| Crystal | Symmetry | System | Functional | Remark | Result |
|---|---|---|---|---|---|
| Bi2SnCd | I-42d | neutral antisite tin on the cadmium sublattice, 32-atom supercell, referenced to the pure elements | SOGGA | doubtful: it includes the strain energy of another functional's geometry | defect formation energy 0.1 eV |
| PdRh(10-10) | P-3m1 | d_slab = 9.4 Å | r2SCAN | - | mean distance to the nearest neighbour 2.655 Å; distance between the film's outermost nuclei 7.830 Å; shortest distance between two atoms 2.587 Å |
| CoTeS | - | P substituting for S in a sheet, 1 in 12 | HSE06 | - | calculated gap between filled and empty levels 0.000 eV |
| PdTe2 | P-3m1 | I substituting for Te, 5.56% I | PBEsol | - | density of states within about 0.4 eV of the Fermi level 0.487 states/eV per atom |